Calculated properties

[SevenNet-l3i5 (machine-learned potential)] ordered ZnS₀.₃₇₅Se₀.₃₇₅Te₀.₂₅ (P3m1, no. 156), As substitutional on Te (site 1 of 2), substitution level 1/6: substitution energy E_sub = 0.65 eV
[MACE-MPA-0 (machine-learned potential)] Rh₃Cu (R3̄m, no. 166): G_Hill = 102.2 GPa, modulus of elasticity (Hill average) = 265.8 GPa, elastic constant C11 = 404.2 GPa, elastic constant C12 = 158.7 GPa, elastic constant C13 = 124.3 GPa, elastic constant C33 = 383.2 GPa
[HSE06] FrK2NbO4 (I-42m): length of lattice vector a = 6.558 Å, lattice parameter c = 8.303 Å, volumetric mass density = 4.261 g/cc, average nearest-neighbor distance ⟨dNN⟩ = 2.230 Å, average bond length from K to its 4 closest atoms = 2.658 Å
[GAM] Rh₃Ni (Pm3̄m, no. 221), Pt substitutional on Ni, substitution level 1/8: average DOS within approximately ±0.4 eV of the Fermi level = 1.333 states/eV per atom, spin polarization around the Fermi energy = -20.10 %, largest local spin magnetic moment μ_spin = 0.968 μ_B
[r2SCAN] Mg2HfZr3N6 (C2/m), (010) surface, 14.3 Å film: average nearest-neighbor distance ⟨dNN⟩ = 2.179 Å, distance between the top and bottom atomic planes of the slab = 12.64 Å, minimum nearest-neighbour distance = 2.104 Å
[vdW-DF2] ZnBi₂O₆ (P3̄1m, no. 162), (112̄0) facet, thickness t = 10.9 Å: ionization potential = 8.13 eV
[r2SCAN] CaNb₆Sn₆ (P6/mmm, no. 191), Pb substitutional on Sn (site 2 of 3), substitution level 1/18: average DOS within approximately ±0.4 eV of the Fermi level = 0.466 states/eV per atom
[PBEsol] Fe₅Al₂Si (Fmmm, no. 69): largest local spin magnetic moment μ_spin = 2.104 μ_B
[BEEF-vdW] ZrTi₂C₃ (I4/mmm, no. 139), (110) facet, thickness t = 6.7 Å: WF = 4.27 eV
[HSE06] Co3Ga2 (P4/mmm) (remark: doubtful: it includes the strain energy of another functional's geometry): formation energy = -0.14 eV/atom
[HSE06] MgCdS2 (Pmc21), (010) surface, 14.1 Å film: ionization potential = 7.00 eV
[PBEsol] YNbSi (P4/nmm, no. 129), (100) facet, thickness t = 9.9 Å: WF = 3.64 eV